Simulation summary

PBE+D3(BJ) gives Al1 In1 O3 (R32, no. 155) (ε_biax = -2.25% in the (11-20) plane, all other strains zero) an electron effective mass m* of 0.27 m0.
DFT-PBEsol predicts that Al3 As1 Ga3 P5 (P3m1, no. 156) (+0.5% isotropic strain within the (0001) plane) has an electron effective mass m* of 0.31 m0.
DFT-PBEsol predicts that Cu2Al2Se3Te (C2) (+1.6% uniaxial strain along [100]) has an electron effective mass m* of 0.11 m0.
DFT-PBE gives Cs2PbSnI6 (Pmc21) (-0.75% biaxial strain in the (001) plane) an electron effective mass m* of 0.49 m0.
DFT-r2SCAN predicts that Cl2 Cs1 In1 (Cmcm, no. 63) (fixed CsNaCl2 cell) has an electron effective mass m* of 0.70 m0.
DFT-PBEsol gives B2CS (P3m1) an electron effective mass m* of 0.96 m0.
DFT-PBEsol predicts that Hf1 O8 Zr3 (Pmm2, no. 25) (under uniaxial strain of -1.5% in the [100] direction) has an electron effective mass m* of 0.80 m0.
PBE+D3(BJ) gives BaAg2S2 (P-3m1) an electron effective mass m* of 0.15 m0.
PW91 gives calcium metaniobate (CaNb2O6) (P4_2/mnm, no. 136) (-1.2% isotropic strain within the (001) plane) an electron effective mass m* of 1.12 m0.
PBE+D3+SOC gives trigonal Se (P3121) (remark: doubtful: it relaxed to a cell whose proportions differ from the given one's by over 8%) an electron effective mass m* of 0.07 m0.
AM05 predicts that Ga1 Li2 O4 Rh1 (P-3m1, no. 164) has an electron effective mass m* of 0.39 m0.
DFT (LDA) gives K2 Nb1 O6 Ta1 (P4/mmm, no. 123) (+3.6% shear deformation between [001] and [100]) (remark: doubtful) an electron effective mass m* of 0.39 m0.
DFT-PBE predicts that In2 N3 Y1 (Immm, no. 71) (fixed YSc2N3 cell) has an electron effective mass m* of 0.12 m0.
DFT-r2SCAN predicts that Cd3 Hg3 Mg2 Se8 (P222, no. 16) has an electron effective mass m* of 0.09 m0.
PBE+D3 predicts that Na5AgF6 (P2/m) has an electron effective mass m* of 0.69 m0.
DFT-r2SCAN gives alpha-zinc orthovanadate (+1.6% isotropic strain within the (100) plane) (remark: doubtful) an electron effective mass m* of 3.44 m0.